DFT results

PBEsol gives Rb2K2Zn2SiGe in Cm (Cm-ordered, unlike-pair fraction 50%) an energy relative to the Amm2 order of 0.075 meV/atom.
PBEsol gives HfZr2Pt2NiAl3 in Ima2 (remark: doubtful: the cells may differ in a second way, such as a distortion that only some of them made, so their differences needn't come from the stated change) an energy relative to the Amm2 order of -3.800 meV/atom.
rev-vdW-DF2 predicts that PbSnTe2 in P-1 (C2/m site ordering) has an energy relative to the Amm2 order of 0.919 meV/atom.
r2SCAN predicts that GaAl3P2As2 in Cmm2 has an energy relative to the Amm2 order of 0.358 meV/atom.
mBEEF gives Ta2V2CrRh in P2/m (remark: doubtful: it includes the strain energy of another functional's geometry) an energy relative to the Amm2 order of 37.11 meV/atom.
BLYP gives RbScGaF7 in Imma (remark: doubtful: it includes the strain energy of another functional's geometry) an energy relative to the Amm2 order of -6.497 meV/atom.
HSE06 gives B2PN in Cmm2 (Pmm2 order with 67% unlike pairs) (remark: doubtful: it includes the strain energy of another functional's geometry) an energy relative to the Amm2 order of 6.130 meV/atom.
PET-OMAD-S (machine-learned potential) gives InGa2BP4 in Imm2 an energy relative to the Amm2 order of -23.20 meV/atom.
BEEF-vdW gives GaAl3SbPAs2 in Imm2 (Imm2-ordered, unlike-pair fraction 100%) (remark: doubtful: it includes the strain energy of another functional's geometry) an energy relative to the Amm2 order of 7.565 meV/atom.
GAM gives VMoB2 in P-1 (remark: doubtful: it includes the strain energy of another functional's geometry) an energy relative to the Amm2 order of 20.23 meV/atom.
HSE06 gives NaLi2Ba3SbBi2 in Cm (remark: doubtful: it includes the strain energy of another functional's geometry) an energy relative to the Amm2 order of 2.947 meV/atom.
LDA gives HfSi3C4 in Amm2 (Pm order) an energy relative to the Amm2 order of 0.001 meV/atom.
BEEF-vdW gives CaY2Au2AgIn3 in Cm (remark: doubtful: it includes the strain energy of another functional's geometry) an energy relative to the Amm2 order of -2.881 meV/atom.